DFT results

VASP (HSE06 single points, Freysoldt) gives threefold-coordinated oxygen vacancy in polar HfO₂ at Δμ(O) = −1.8 eV a relaxation energy of the first electron of 1.24 eV, an optical depth of the first electron of 3.72 eV, a correlation energy U of 0.486 eV and a binding energy of 0.000 eV.